Simulation summary

r2SCAN gives Pd4Cu2InGa (I4/mmm) a volume of 14.6 Å³/atom.

PBEsol+DMFT predicts that MnB₄ (#71) has a largest lasting moment of a d shell in the paramagnet of 0.449 μB, a largest instantaneous moment of a d shell of 1.800 μB and a mass enhancement of the quasiparticles of 1.967.

r2SCAN gives Hg₃Cu₇ (#12) (+3% strain applied along the [001] axis) a lattice constant a of 13.98 Å, a lattice constant b of 3.864 Å, a lattice constant c of 5.565 Å, a density of 12.00 g/cm³, a mean distance to the nearest neighbour of 2.621 Å and a shortest distance from Hg to its first shell of neighbours of 2.643 Å.

PBEsol gives CrB-type YGe (#63) a bulk modulus of 87 GPa.